First-principles data

Sr2ZrTiO6 (Amm2), relaxed from orthorhombic Amm2
functional: MACE-MPA-0 (machine-learned potential)
arithmetic mean of the Voigt and Reuss shear moduli: 46.58 GPa
VRH Young's modulus: 124.1 GPa
Poisson's ratio νH in the Hill approximation: 0.332
longitudinal sound velocity vl (polycrystalline): 6.124 km s⁻¹
transverse elastic wave velocity in the polycrystal: 3.073 km s⁻¹
Debye characteristic temperature from elastic data: 427.7 K

La2Ag2ZnSn (Pc)
functional: vdW-DF
remark: doubtful: it includes the strain energy of another functional's geometry
ΔEf: -0.34 eV atom⁻¹

ZnGeSi2N4 (I-4), at 1.5 GPa
functional: DFT (PBEsol)
lattice constant a: 4.678 Å
c-axis lattice parameter: 8.103 Å
theoretical density: 4.686 g/cm³
mean nearest-neighbour distance: 1.852 Å
minimum first-shell coordination distance d_min of Ge: 2.246 Å
longest Ge–neighbour distance in the first coordination sphere: 2.246 Å

CaBi2SnO6 (R-3), (0001) biaxial strain, ε = -1.5%
functional: DFT (PBE)
CBM effective mass: 0.55 m_e